DFT results

Crystal	Symmetry	System	Theory	Remark	Energy of cleavage [J m-2]
MgHgI4	P21/m	sheet, 2 layers	PBE+D3(BJ)	-	0.21
3R-TaS2	R3m	sheet, 5 layers	PBE+D3(BJ)	-	0.57
hexagonal Hg3AsSe3SI	#186	sheet, N = 3 layers	r2SCAN+D3(BJ)	-	0.43
orthorhombic NbScSe2Te2	#31	sheet, N = 2 layers	PBE+D3(BJ)	-	0.49
BiSbTe3	R3m	sheet, 1 layer	PBE+D3	-	0.36
monoclinic ZrHf4S10	#12	sheet, number of layers: 1	PBE+D3(BJ)	-	0.40
InGaSeTe	P3m1	sheet, 4 layers	LDA	-	0.16
monoclinic PtSn2SSe5	#8	sheet, N = 2 layers	r2SCAN+D3(BJ)	-	0.31
monoclinic PtSnS2Se2	#10	sheet, N = 2 layers	PET-OMAD-S+D3(BJ) (machine-learned potential)	-	0.72
trigonal ZrPbBr6	#149	sheet, N = 2 layers	SevenNet-0+D3(BJ) (machine-learned potential)	-	0.18
graphite (C)	#194	sheet, N = 3 layers	LDA	doubtful	0.18
Mo2S3Se	C2/m	sheet, 2 layers	PET-MAD-S 1.6+D3(BJ) (machine-learned potential)	-	0.49